DFT results

According to DFT-r2SCAN, a Ga atom (bonded to 5 O; to 4 O without the defect; 2.42 Å from the defect) at an O vacancy holding one H (charge -1; as H on metal; the missing O was bonded to 2 In and 2 Ga; nearest metals Ga at 2.1 Å, In at 2.4 Å, Ga at 2.4 Å, In at 2.8 Å and In at 3.2 Å) in melt-quenched amorphous InGaZnO₄ (quench rate 270 K/ps) (remark: not checked against measurements; a learned potential made the glass; it may ionize in a larger cell; metals trap two of the electrons, and in HSE06 such forms are almost never as stable as charge +1; includes a lasting rearrangement of the glass; without the cell's charged background, about 0.2 eV higher per unit of positive charge; with the core hole its sign may differ) has a Ga 1s binding energy shift in the initial-state approximation, relative to the Ga mean in the pristine film of -0.22 eV and an initial-state Ga 1s core-level binding energy shift relative to the same atom in the defect-free structure of -0.09 eV.
At the DFT-r2SCAN level, a Ga atom (bonded to 4 O; to 5 O without the defect; 2.95 Å from the defect) at an O vacancy (charge 0; the missing O was bonded to 3 Ga; nearest metals Ga at 1.3 Å, Ga at 1.7 Å, Ga at 3.0 Å, Ga at 3.2 Å and Ga at 3.3 Å) in Ga₂O₃ in the amorphous phase (remark: not checked against measurements; a learned potential made the glass; includes a lasting rearrangement of the glass; with the core hole its sign may differ) shows a Ga 1s binding energy shift in the initial-state approximation, relative to the Ga mean in the pristine film of 0.51 eV and an initial-state Ga 1s core-level binding energy shift relative to the same atom in the defect-free structure of 0.39 eV.